First-principles data

- cubic AuCo₄Nb [F4̄3m, No. 216], neutral Nb on the Au site, supercell of 24 atoms: r2SCAN meta-GGA mean outward shift of the defect site's first shell of neighbours 0.008 Å, largest shift of a host atom 0.039 Å
- trigonal AlCoFe [P3m1, No. 156], neutral Al on the Co site (14-fold site), supercell of 36 atoms: r2SCAN meta-GGA mean outward shift of the defect site's first shell of neighbours 0.037 Å, largest shift of a host atom 0.169 Å
- monoclinic ZnPt₈Sr₃ [Cm, No. 8], neutral Pt vacancy (site 1 of 4), supercell of 36 atoms: r2SCAN meta-GGA mean outward shift of the defect site's first shell of neighbours 0.118 Å
- orthorhombic Pt₄ScCa₂Si₃ [C222, No. 21], neutral Si vacancy (8-fold site), supercell of 30 atoms: DFT (PBEsol) mean outward shift of the defect site's first shell of neighbours 0.090 Å, largest shift of a host atom 0.273 Å